Simulation summary

PtCuZn2 in I4/mmm, (112) surface, sites: 1 by the study of adsorption in the RPA (on RPBE's orbitals and r2SCAN+rVV10's structures) -> RPA adsorption energy of H -0.21 eV
NbSiAs (001) surface in #129, sites: 1 by RPA, on RPBE's structures -> RPA adsorption energy of H 0.08 eV, E_ads^RPA(OH) 0.50 eV, RPA adsorption energy of H relative to that of OH -0.42 eV
Ru2GaAlGe (001) surface in #107, sites: 2 by RPA, on RPBE's structures -> RPA adsorption energy of H -0.27 eV, E_ads^RPA(CO) 0.08 eV, RPA adsorption energy of H relative to that of CO -0.35 eV
Ni2Pt2As5 (0001) surface in #187, sites: 1 by RPA, on RPBE's structures -> RPA adsorption energy of H -0.13 eV
tetragonal MnFeAs (001) surface in #129, sites: 1 by RPA, on RPBE's structures -> RPA adsorption energy of H 0.65 eV, E_ads^RPA(CO) -0.01 eV, RPA adsorption energy of H relative to that of CO 0.66 eV
Pt3Bi4Te2 (0001) surface in #157 by RPA, on RPBE's structures -> RPA adsorption energy of H 0.69 eV
Pt3Ga2Si4 (001) surface in #139 by RPA, on RPBE's structures -> RPA adsorption energy of H 0.07 eV, E_ads^RPA(CO) -0.77 eV, RPA adsorption energy of H relative to that of CO 0.84 eV
PtGa (10-10) surface in #194, sites: 2 by RPA, on RPBE's structures -> RPA adsorption energy of H -0.12 eV, E_ads^RPA(CO) -0.13 eV, RPA adsorption energy of H relative to that of CO 0.01 eV